First-principles data

Within r²SCAN+rVV10, a top La atom (originally bonded to 9 F) carrying 1 dmae (the surface has 1 F fewer; dmae = 2-dimethylaminoethoxide) on (0001) LaF3 (1.33 nm² cell) is found to have a Bader charge of the La atom of 2.36 e, a total Bader charge of the ligands of -0.66 e, an outward displacement of the La atom of 0.11 Å, a length of the La atom's shortest bond to the surface of 2.43 Å and a number of the La atom's remaining bonds to the surface of 8.